Calculated properties

Q: What does PBEsol on HSE06 geometries give for O on C's site next to P on Si's site in 4H-SiC (P63mc) (4H polytype, charge +2, spin 1/2, on the hexagonal site of C and the quasi-cubic site of Si, about Cs symmetry, nucleus: C with 4 Si at 1.87 to 1.90 Å, 4.57 Å from the atom with the most spin, mean of 2 alike)?
A: The ¹³C Fermi contact term a is 13.6 MHz, the ¹³C anisotropic hyperfine parameter b (A∥ = a + 2b) is 1.84 MHz and the local spin population from Voronoi analysis is 0.019 electrons.

Task: estimate the r2SCAN + SOC + Boltzmann transport with a constant mean free path result for Lu<sub>3</sub>Os (Pnma) (at the r2SCAN equilibrium geometry, lattice constants ordered c < a < b) (remark: the same calculation in r2SCAN missed its lab check).
Answer: low-field ordinary Hall constant at 295 K for a field applied along the a direction (positive if hole-like) -4.25 ×10⁻¹⁰ m³/C, ordinary low-field Hall coefficient R<sub>H</sub> for B ∥ b at 295 K (negative for electrons) -18.1 ×10⁻¹⁰ m³/C, low-field ordinary R<sub>H</sub> (295 K, H ∥ c) -4.22 ×10⁻¹⁰ m³/C and direction-averaged ordinary low-field Hall coefficient R<sub>H</sub> at 295 K (negative for electrons) -8.87 ×10⁻¹⁰ m³/C

Q: What does LC-ωPBE-D3(BJ)/SMD//B3LYP-D4 give for the aqueous HF + HCl etch step that breaks the Si-Ge bond of the SiGe model cluster SiH<sub>2</sub>(GeH<sub>3</sub>)-GeH<sub>3</sub> (reactants plus 3 explicit H2O, preformed etchant complex conc. 1 M, direct non-adduct route) (remark: this method missed its lab check; the change with temperature is unreliable; ωB97M-V's barriers for Ge and SiGe are far above those from measured etch rates)?
A: The log10 k (Eyring, per bond, k in s⁻¹, 80 °C, 1 M preassociated etchant) is -7.8.

Q: What does r2SCAN+rVV10 give for a Pca2_1 HfO<sub>2</sub> (001) slab in vacuum (6 cation layers) (polar direction c, 26 Å² surface cell with 1 H⁺ attached to the negative face and 1 NH<sub>2</sub>⁻ to the positive face) (remark: not checked against measurements)?
A: The bond length averaged over cation layer 1 counting inward from the face toward which the polarization points is 2.078 Å, the bond length averaged over cation layer 2 counting inward from the face toward which the polarization points is 2.135 Å, the bond length averaged over cation layer 3 counting inward from the face toward which the polarization points is 2.132 Å, the bond length averaged over cation layer 4 counting inward from the face toward which the polarization points is 2.132 Å, the bond length averaged over cation layer 5 counting inward from the face toward which the polarization points is 2.132 Å and the bond length averaged over cation layer 6 counting inward from the face toward which the polarization points is 2.095 Å.

Task: estimate the CCSD(T)//ωB97X-D3(BJ) result for the gas-phase DEA channel BF(OH<sub>2</sub>) + e⁻ → B(OH<sub>2</sub>)⁻ (as loosely bound fragments) + F (remark: not checked against measurements; the neutral has a lower form).
Answer: thermodynamic threshold energy at 0 K 1.95 eV

Task: estimate the rev-vdW-DF2 result for the band of the N-H stretch of hydrogen-bonded NH3 bonded to Al (the higher in wavenumber of 2 such; 3 modes per cell) on AlN(0001), with NH2 on three in four of the top Al atoms and NH3 on the rest (1.0 nm² cell) (remark: not checked against measurements; the slab has an unscreened polarization field).
Answer: IR band intensity per simulation cell (electric field along the surface normal) 0.5 km/mol

Q: What does r2SCAN+rVV10 give for bis(2,4-dimethylpentadienyl)ruthenium adsorbed on a full inhibitor layer of bis(dimethylamino)dimethylsilane (bound by SiMe2(NMe2)2 + H* → SiC4H12N* + C2H7N; 0.7 per nm²) on methylated amorphous SiO<sub>2</sub> as a model for SiOCH, with 2.8 Si–CH<sub>3</sub> nm⁻² and 1.4 OH nm⁻² (1.45 nm² periodic slab model) (remark: one patch of a glass that a learned potential made; the slab may have a lower form)?
A: The shortest H–H distance between the molecule and the surface is 2.21 Å, the height of the precursor Ru atom above the topmost heavy atom of the undisturbed layer is 1.3 Å and the total Bader charge of the adsorbed molecule is 0.00 e.

Task: estimate the r2SCAN+rVV10 result for initially bare RuAl(110), after adsorbing 4.0 F per nm² (1.00 nm² cell) (remark: a rebuilt layer, which a real surface needn't reach; r2SCAN+rVV10's magnetism here may be an artefact).
Answer: avg. Bader charge of added F (bonded to 2 Al, ≥1 of them > 0.6 Å above it) -0.95 e and avg. F-Al bond length (added F bonded to 2 Al, ≥1 of them over 0.6 Å above it) 1.832 Å

Task: estimate the RPBE ΔSCF on r2SCAN+rVV10 geometries result for a C atom (bonded to 3 H and C) of gaseous 1-methylcyclopentadiene (MeCpH) (gas phase, single molecule).
Answer: C 1s binding energy (referenced to the vacuum level, calibrated to one measured line) 290.66 eV and E<sub>B</sub>(C 1s) − E<sub>B</sub>(C 1s of C bonded to 4 H in gas-phase CH<sub>4</sub>) -0.18 eV

Q: What does HSE06 on r2SCAN geometries give for an O atom (bonded to 4 Zn; 3.64 Å from the defect) at an O vacancy holding one H (charge -1; as H on metal; the missing O was bonded to 1 Ga and 2 Zn; nearest metals Ga at 1.9 Å, Zn at 2.0 Å, Zn at 2.5 Å, Zn at 3.5 Å and Zn at 3.6 Å) in a-In–Ga–Zn–O with cation ratio In:Ga:Zn = 1:1:4 (remark: such values missed their lab check; a learned potential made the glass; metals trap two of the electrons, and in HSE06 such forms are almost never as stable as charge +1; includes a lasting rearrangement of the glass)?
A: The electric quadrupole coupling constant C_Q of the O-17 nucleus is 2.93 MHz.

Task: estimate the ωB97M-V/SMD//B3LYP-D4 with 12 explicit outer waters plus a DLPNO-CCSD(T) correction found without them result for the aqueous equilibrium [TaO(OH)3(H2O)2] + HSO4⁻ + H⁺ ⇌ [Ta(SO4)(OH)3(H2O)2] + H2O (ligand, in any protonation state: sulfate) (remark: not checked against measurements, and ωB97M-V/SMD's mean absolute error on binding constants is 1.8 log units).
Answer: log K at 25 °C 0.2

Task: estimate the DFT-PBEsol result for an adsorbed gold cluster of 2 atoms on clean TiC(100) (without surface reaction) (remark: the same calculation in r2SCAN+rVV10 missed its lab check).
Answer: energy of the heaped or upright form less the flat-lying form 0.18 eV

Task: estimate the ωB97M-V/SMD//B3LYP-D4 with 12 explicit outer waters result for the complexation equilibrium [Ru(NO<sub>3</sub>)(H<sub>2</sub>O)<sub>5</sub>]²⁺ + NO<sub>3</sub>⁻ ⇌ [Ru(NO<sub>3</sub>)<sub>2</sub>(H<sub>2</sub>O)<sub>4</sub>]⁺ + H<sub>2</sub>O in water (ligand, in any protonation state: nitrate) (remark: this method missed its lab check; the method's mean absolute error on like measurements is 1.8 log units).
Answer: base-10 logarithm of the binding constant K at 25 °C -2.3 and standard Gibbs free energy of reaction at 25 °C 13.0 kJ mol⁻¹

Task: estimate the r2SCAN+rVV10 result for acetic acid adsorbed on bare cubic TaN(100), distorted (non-dissociative adsorption, θ = 0.65 nm⁻²) (remark: the thin slab distorts; the surface is metastable, as it has a lower form; at best metastable, as a reacted form is lower in r2SCAN+rVV10).
Answer: shortest adsorbate–surface O–Ta distance 2.08 Å, shortest adsorbate–surface C–N distance 1.47 Å, largest change in C-O bond length on adsorption 0.201 Å, largest change in C-H bond length on adsorption 0.006 Å and largest change in C-C bond length on adsorption 0.005 Å

Task: estimate the r2SCAN + transition-state theory with r2SCAN vibrations result for the Si adatom on RuSi(111) (CsCl prototype, Si-terminated) (non-reconstructed surface, lowest-γ termination) (remark: this method missed its lab check on pure metals' adatoms; this ideal face wouldn't be stable in equilibrium).
Answer: log10 of the defect diffusivity in cm²/s at 300 °C -9.3

Q: What does scalar-relativistic PBE0 give for a free pair of neutral gallium and barium atoms (b = 0 trajectory on the lowest electronic state found, as a function of relative translational energy) (remark: not checked against measurements)?
A: The turning-point distance for a collision energy of 1000 eV is 0.659 Å and the turning-point distance for a collision energy of 3000 eV is 0.4671 Å.